Computed values

[r2SCAN] CuSi2 [Cmcm]: mass per unit volume = 3.92 g/cm3, energy above the lowest-energy combination of other phases = 206 meV per atom, cohesive energy (E_coh) = 4.24 eV per atom, total DOS at the Fermi energy = 0.22 per eV per atom